DFT results

Crystal  Symmetry  Case  Theory  Remark  Result
Ba3Au4Cu2(110)  C2/m  8.5-Å-thick slab  PBEsol  -  density of states within about 0.2 eV of the Fermi level 0.398 states/eV per atom
LaIr2GeSi  I4mm  -  HSE06  -  density of states within about 0.2 eV of the Fermi level 0.242 states/eV per atom
RuPt3(110)  P4/mmm  9.7-Å-thick slab  LDA  doubtful  density of states within about 0.2 eV of the Fermi level 1.306 states/eV per atom
Zr2Nb2C3  R-3m  (11-20) surface, 6.4 Å film  r2SCAN  -  density of states within about 0.2 eV of the Fermi level 0.670 states/eV per atom
YIrSi(010)  Pnma  4.2-Å-thick slab  TASK  -  density of states within about 0.2 eV of the Fermi level 0.494 states/eV per atom
HfCu2In  -  (110) film, about 9 Å thick, with Au for the outermost Cu  HISS  -  density of states within about 0.2 eV of the Fermi level 0.380 states/eV per atom
KNa2CrO4(100)  I-42m  11.5-Å-thick slab  PBEsol  -  density of states within about 0.2 eV of the Fermi level 0.574 states/eV per atom; spin polarisation near the Fermi level 100 %; largest spin moment on one atom 0.861 μB
Ni3AgSn2Bi(010)  Cm  10.4-Å-thick slab  HISS  -  density of states within about 0.2 eV of the Fermi level 0.400 states/eV per atom
AuIn3  -  (100) thin film, ~10 Å thick  HSE06  -  density of states within about 0.2 eV of the Fermi level 0.368 states/eV per atom
Nb6Mo5Cu(001)  Immm  6.7-Å-thick slab  r2SCAN  -  density of states within about 0.2 eV of the Fermi level 1.064 states/eV per atom
Zr3IrRh2Zn3  P-62m  -  optB88-vdW  -  density of states within about 0.2 eV of the Fermi level 0.798 states/eV per atom
Rh3Pt(100)  I4/mmm  5.7-Å-thick slab  r²SCAN+D3(BJ)-ATM  -  density of states within about 0.2 eV of the Fermi level 1.583 states/eV per atom
SrCrF6(11-20)  R-3m  10.7-Å-thick slab  vdW-DF2  -  density of states within about 0.2 eV of the Fermi level 0.477 states/eV per atom; spin polarisation near the Fermi level 100 %; largest spin moment on one atom 1.984 μB
CuInSn2(110)  P4/mmm  6.8-Å-thick slab  PBEsol  -  density of states within about 0.2 eV of the Fermi level 0.343 states/eV per atom
LaAuCuGa2(110)  P4/nmm  4.3-Å-thick slab  r²SCAN+rVV10  -  density of states within about 0.2 eV of the Fermi level 0.745 states/eV per atom
uranium(IV) oxysulfide (UOS)  P4/nmm  (100) slab, 3.7-Å-thick slab  r²SCAN+SOC  doubtful  density of states within about 0.2 eV of the Fermi level 0.508 states/eV per atom
SrSn4  Cmcm  (110) surface, 9.1 Å film  r²SCAN+SOC  -  density of states within about 0.2 eV of the Fermi level 0.466 states/eV per atom
Nb8Mn(100)  I4/mmm  9.7-Å-thick slab  HSE06  -  density of states within about 0.2 eV of the Fermi level 0.756 states/eV per atom
SrScSb  P4/nmm  (100) surface, 9.0 Å film  PBEsol  -  density of states within about 0.2 eV of the Fermi level 1.190 states/eV per atom
Y6Rh5Cu(010)  Cmmm  7.2-Å-thick slab  LDA  doubtful  density of states within about 0.2 eV of the Fermi level 0.646 states/eV per atom
Hf4AuZnC2  P-6m2  -  HSE12s  -  density of states within about 0.2 eV of the Fermi level 0.430 states/eV per atom
TaNi2Te2  Pnma  two-dimensional crystal, 2L  HSE06+D3(BJ)  -  density of states within about 0.2 eV of the Fermi level 0.338 states/eV per atom
Rh8Ni  I4/mmm  -  PBEsol  -  density of states within about 0.2 eV of the Fermi level 1.518 states/eV per atom; shear modulus (Hill average) 155.4 GPa; Young's modulus (Hill average) 394.9 GPa; elastic constant C11 517.2 GPa; elastic constant C12 135.7 GPa; elastic constant C13 209.9 GPa
Fe5Sn  C2/m  -  r2SCAN  -  density of states within about 0.2 eV of the Fermi level 0.453 states/eV per atom; spin polarisation near the Fermi level -25.86 %; largest spin moment on one atom 2.804 μB